Relaxed structures from a DFT study of O on N's site next to a vacancy of B in BN (F-43m)

They can include metastable forms, forms that only their symmetry keeps from distorting, and reference structures, such as a clean host or a free molecule. Many lattices were held, and may come from another functional. Learned potentials proposed many of the starting structures, and made any amorphous part.

A supercell with the defect (107 B, 107 N and 1 O atoms, net moment 2 μB), relaxed in HSE06:
215
Lattice="0 10.8294 0 -10.8294 0 0 0 0 10.8294" pbc="T T T"
B -7.22 0.001 0.002
B -3.611 0 0
B -0.001 0.001 0
B -5.415 1.805 0
B -1.805 1.806 0
B -3.61 3.61 0
B 0 3.611 0
B -1.806 5.415 0.002
B 0 7.226 0
B -9.031 9.024 0
B -5.416 9.025 0
B -1.806 9.025 0
N -9.928 0.906 0.903
N -6.317 0.904 0.903
N -2.708 0.903 0.903
N -8.122 2.711 0.898
N -4.513 2.708 0.901
N -0.903 2.708 0.903
N -9.928 4.508 0.907
N -6.319 4.514 0.898
N -2.709 4.512 0.903
N -8.124 6.319 0.901
N -4.516 6.317 0.898
N -0.914 6.317 0.914
N -9.93 8.125 0.907
N -6.313 8.123 0.907
N -2.711 8.123 0.903
N -8.122 9.938 0.914
N -4.513 9.928 0.903
N -0.904 9.929 0.904
B -9.026 0.004 1.809
B -5.415 0 1.805
B -1.805 0 1.805
B -7.219 1.806 1.803
B -3.61 1.805 1.804
B 0 1.806 1.805
B -9.024 3.61 1.804
B -5.415 3.61 1.802
B -1.805 3.61 1.805
B -7.222 5.417 1.802
B -3.611 5.414 1.803
B -0.002 5.415 1.806
B -9.027 7.222 1.802
B -5.415 7.219 1.804
B -1.809 7.221 1.809
B -7.22 9.027 1.806
B -3.611 9.025 1.805
B -0.001 9.025 1.806
N -8.122 0.905 2.709
N -4.512 0.902 2.707
N -0.903 0.903 2.708
N -9.927 2.707 2.708
N -6.317 2.707 2.705
N -2.707 2.707 2.707
N -8.121 4.512 2.706
N -4.512 4.512 2.705
N -0.903 4.512 2.709
N -9.927 6.317 2.708
N -6.317 6.316 2.706
N -2.709 6.317 2.709
N -8.122 8.122 2.708
N -4.512 8.122 2.708
N -0.904 8.123 2.71
N -9.928 9.928 2.71
N -6.317 9.927 2.709
N -2.708 9.927 2.708
B -3.61 -0.001 3.61
B 0 0 3.611
B -9.024 1.804 3.609
B -5.414 1.804 3.608
B -1.804 1.805 3.609
B -7.219 3.608 3.606
B -3.609 3.609 3.608
B 0 3.61 3.61
B -9.024 5.415 3.608
B -5.413 5.414 3.606
B -1.803 5.414 3.611
B -7.22 7.219 3.608
B -3.609 7.219 3.609
B 0.001 7.22 3.611
B -9.025 9.023 3.611
B -5.415 9.024 3.61
B -1.805 9.025 3.611
B -7.219 10.828 3.611
N -9.927 0.903 4.512
N -6.317 0.901 4.512
N -2.707 0.902 4.512
N -8.121 2.704 4.509
N -4.511 2.706 4.511
N -0.902 2.708 4.512
N -9.925 4.512 4.512
N -6.314 4.509 4.508
N -2.705 4.512 4.512
N -8.12 6.315 4.511
N -4.509 6.315 4.509
N -0.899 6.317 4.516
N -9.925 8.12 4.516
N -6.317 8.12 4.512
N -2.708 8.122 4.512
N -8.122 9.923 4.516
N -4.513 9.926 4.512
N -0.903 9.928 4.513
B -9.024 0 5.415
B -1.805 0 5.415
B -7.219 1.802 5.413
B -3.609 1.804 5.414
B 0 1.805 5.414
B -9.023 3.603 5.408
B -5.412 3.607 5.412
B -1.803 3.61 5.415
B -10.824 5.414 5.419
B -7.215 5.41 5.405
B -3.606 5.414 5.413
B -9.022 7.217 5.418
B -5.408 7.218 5.408
B -1.805 7.219 5.415
B -7.219 9.019 5.419
B -3.61 9.024 5.415
B 0 9.025 5.416
B -5.415 10.827 5.415
N -8.121 0.901 6.317
N -4.512 0.901 6.316
N -0.903 0.904 6.316
N -9.925 2.708 6.317
N -6.314 2.703 6.314
N -2.705 2.707 6.316
N -8.118 4.501 6.305
N -4.508 4.509 6.314
N -0.899 4.514 6.319
N -9.91 6.317 6.331
N -6.306 6.313 6.305
N -2.706 6.316 6.317
N -8.122 8.105 6.331
N -4.513 8.12 6.317
N -0.907 8.123 6.313
N -9.928 9.931 6.313
N -6.319 9.923 6.319
N -2.709 9.927 6.316
B -0.002 0.001 7.22
B -9.024 1.803 7.219
B -5.413 1.802 7.218
B -1.804 1.806 7.219
B -10.824 3.614 7.219
B -7.215 3.6 7.215
B -3.607 3.608 7.218
B -9.012 5.398 7.203
B -5.405 5.41 7.214
B -1.802 5.417 7.222
B -10.82 7.219 7.238
B -7.204 7.207 7.203
B -3.608 7.219 7.219
B -9.024 9.015 7.238
B -5.419 9.019 7.219
B -1.806 9.027 7.22
B -7.222 10.826 7.222
B -3.611 10.828 7.219
O -8.029 6.224 8.029
N -9.927 0.903 8.122
N -6.317 0.901 8.121
N -2.709 0.905 8.121
N -8.12 2.706 8.12
N -4.509 2.704 8.12
N -0.899 2.711 8.121
N -9.91 4.526 8.122
N -6.306 4.501 8.118
N -2.706 4.512 8.121
N -4.511 6.315 8.12
N -0.901 6.319 8.124
N -6.331 8.105 8.122
N -2.708 8.122 8.122
N -10.006 8.201 8.066
N -8.124 9.925 8.124
N -4.516 9.923 8.121
N -0.914 9.939 8.122
B -5.415 0 9.024
B -1.809 0.004 9.025
B -7.22 1.803 9.024
B -3.609 1.804 9.024
B 0.001 1.806 9.024
B -9.022 3.613 9.022
B -5.408 3.603 9.022
B -1.805 3.61 9.024
B -10.82 5.433 9.024
B -7.204 5.398 9.011
B -3.608 5.415 9.024
B -5.418 7.217 9.022
B -1.803 7.222 9.027
B -7.238 9.015 9.024
B -3.611 9.023 9.024
B 0 9.024 9.031
B -9.027 10.827 9.027
N -8.122 0.903 9.927
N -4.512 0.903 9.927
N -0.904 0.906 9.927
N -9.925 2.711 9.925
N -6.317 2.708 9.925
N -2.708 2.707 9.927
N -8.122 4.526 9.91
N -4.513 4.512 9.925
N -0.907 4.508 9.928
N -6.331 6.317 9.91
N -2.708 6.317 9.927
N -4.516 8.12 9.925
N -0.907 8.125 9.93
N -9.93 9.931 9.93
N -6.313 9.931 9.928
N -2.711 9.928 9.927
N -10.007 6.261 10.006
N -8.066 8.201 10.006
B -9.025 1.806 10.828
B -7.219 3.614 10.824
B -9.024 5.433 10.82
B -5.419 5.414 10.824
B -7.238 7.219 10.82
B -3.611 7.22 10.828

A supercell with the defect (107 B, 107 N and 1 O atoms), relaxed in HSE06:
215
Lattice="0 10.8294 0 -10.8294 0 0 0 0 10.8294" pbc="T T T"
B -7.219 0.007 0.003
B -3.61 0.001 0
B -0.002 0.001 -0.001
B -5.415 1.807 0
B -1.805 1.806 0
B -3.61 3.609 0
B -1.807 5.414 0.001
B -7.219 7.209 0.005
B -3.61 7.219 0
B -9.042 9.035 0.008
B -5.41 9.027 0.002
N -9.928 0.906 0.903
N -6.317 0.906 0.903
N -2.708 0.904 0.903
N -8.123 2.712 0.898
N -4.513 2.708 0.902
N -0.904 2.708 0.903
N -9.929 4.511 0.903
N -6.319 4.514 0.898
N -2.71 4.511 0.903
N -8.124 6.321 0.898
N -4.516 6.316 0.9
N -0.916 6.317 0.913
N -9.93 8.125 0.902
N -6.308 8.125 0.911
N -2.712 8.123 0.904
N -8.119 9.94 0.915
N -4.512 9.929 0.904
N -0.905 9.928 0.903
B -9.029 0.006 1.811
B -5.415 0.001 1.806
B -1.806 0.001 1.805
B -7.221 1.808 1.804
B -3.61 1.805 1.805
B -0.002 1.807 1.805
B -9.026 3.613 1.802
B -5.416 3.61 1.803
B -1.805 3.61 1.805
B -7.223 5.416 1.802
B -3.611 5.413 1.805
B -0.003 5.417 1.803
B -9.028 7.223 1.801
B -5.411 7.217 1.809
B -1.809 7.22 1.808
B -7.219 9.028 1.811
B -3.61 9.025 1.806
B -0.003 9.025 1.805
N -8.123 0.905 2.709
N -4.513 0.903 2.707
N -0.903 0.904 2.708
N -9.928 2.708 2.707
N -6.318 2.708 2.706
N -2.708 2.708 2.707
N -8.123 4.513 2.705
N -4.513 4.512 2.706
N -0.903 4.512 2.708
N -9.927 6.318 2.706
N -6.318 6.316 2.706
N -2.71 6.317 2.71
N -8.122 8.123 2.708
N -4.512 8.122 2.709
N -0.904 8.123 2.709
N -9.928 9.928 2.71
N -6.317 9.928 2.71
N -2.708 9.928 2.708
B -7.221 -0.001 3.613
B -3.61 0 3.61
B -0.002 0 3.612
B -9.026 1.805 3.61
B -5.415 1.804 3.609
B -1.805 1.805 3.61
B -7.22 3.609 3.607
B -3.609 3.609 3.609
B -0.001 3.611 3.61
B -9.025 5.415 3.607
B -5.414 5.413 3.607
B -1.803 5.415 3.611
B -7.221 7.219 3.609
B -3.609 7.219 3.61
B 0.001 7.22 3.612
B -9.026 9.023 3.613
B -5.415 9.024 3.611
B -1.805 9.025 3.611
N -9.928 0.903 4.512
N -6.318 0.901 4.512
N -2.708 0.903 4.512
N -8.122 2.705 4.51
N -4.512 2.707 4.511
N -0.902 2.708 4.512
N -9.926 4.513 4.512
N -6.316 4.51 4.508
N -2.706 4.512 4.512
N -8.121 6.316 4.511
N -4.51 6.316 4.509
N -0.899 6.317 4.515
N -9.926 8.12 4.516
N -6.318 8.121 4.513
N -2.709 8.122 4.511
N -8.123 9.923 4.517
N -4.514 9.927 4.512
N -0.904 9.928 4.512
B -1.805 0 5.415
B -7.22 1.802 5.414
B -3.609 1.804 5.414
B -0.001 1.805 5.415
B -9.024 3.605 5.409
B -5.413 3.607 5.412
B -1.803 3.611 5.415
B -10.825 5.416 5.421
B -7.216 5.41 5.406
B -3.607 5.414 5.413
B -9.024 7.216 5.42
B -5.409 7.218 5.408
B -1.805 7.221 5.415
B -7.222 9.018 5.42
B -3.61 9.025 5.414
B -0.002 9.023 5.419
B -9.027 10.826 5.418
B -5.416 10.828 5.415
N -8.123 0.901 6.318
N -4.513 0.901 6.316
N -0.903 0.904 6.316
N -9.926 2.708 6.317
N -6.316 2.704 6.314
N -2.706 2.708 6.316
N -8.118 4.503 6.308
N -4.509 4.51 6.314
N -0.9 4.514 6.319
N -9.912 6.318 6.331
N -6.306 6.313 6.306
N -2.708 6.317 6.316
N -8.123 8.104 6.332
N -4.513 8.121 6.316
N -0.912 8.122 6.31
N -9.929 9.929 6.315
N -6.32 9.923 6.318
N -2.71 9.928 6.315
B -3.61 0 7.218
B -9.026 1.802 7.22
B -5.414 1.803 7.218
B -1.804 1.806 7.219
B -10.825 3.615 7.22
B -7.216 3.601 7.215
B -3.607 3.609 7.219
B -9.016 5.402 7.206
B -5.405 5.41 7.214
B -1.803 5.418 7.223
B -10.82 7.228 7.245
B -7.204 7.208 7.203
B -3.608 7.22 7.219
B -9.035 8.999 7.249
B -5.417 9.021 7.216
B -1.806 9.026 7.219
B -7.224 10.826 7.221
B -0.003 10.827 7.221
O -8.025 6.229 8.036
N -9.927 0.902 8.123
N -6.318 0.902 8.121
N -2.71 0.905 8.121
N -8.121 2.706 8.12
N -4.51 2.705 8.12
N -0.899 2.711 8.121
N -9.912 4.527 8.122
N -6.306 4.501 8.118
N -2.708 4.512 8.121
N -4.512 6.316 8.12
N -0.907 6.318 8.123
N -6.328 8.108 8.122
N -2.71 8.123 8.121
N -10.002 8.178 8.082
N -8.124 9.923 8.126
N -4.516 9.925 8.121
N -0.916 9.939 8.122
B -5.411 0.005 9.021
B -1.809 0.003 9.023
B -7.221 1.804 9.024
B -3.609 1.805 9.023
B 0 1.806 9.024
B -9.024 3.614 9.02
B -5.408 3.603 9.023
B -1.806 3.61 9.024
B -10.825 5.436 9.028
B -7.203 5.398 9.011
B -3.608 5.414 9.024
B -5.414 7.218 9.022
B -1.805 7.221 9.026
B -7.219 9.031 9.014
B -3.61 9.025 9.023
B 0.001 9.012 9.021
B -9.028 10.826 9.027
N -8.122 0.904 9.928
N -4.512 0.905 9.927
N -0.904 0.905 9.927
N -9.926 2.711 9.925
N -6.318 2.708 9.925
N -2.709 2.706 9.927
N -8.123 4.527 9.908
N -4.513 4.511 9.926
N -0.912 4.506 9.927
N -6.328 6.317 9.912
N -2.711 6.317 9.927
N -4.515 8.121 9.926
N -0.912 8.125 9.93
N -9.929 9.928 9.929
N -6.308 9.936 9.93
N -2.712 9.929 9.927
N -10.009 6.269 9.989
N -8.016 8.238 10.041
B -9.026 1.808 10.828
B -7.221 3.615 10.823
B -0.003 3.613 10.828
B -9.031 5.44 10.807
B -5.417 5.411 10.826
B -0.003 7.221 10.819
B -1.807 9.024 10.828
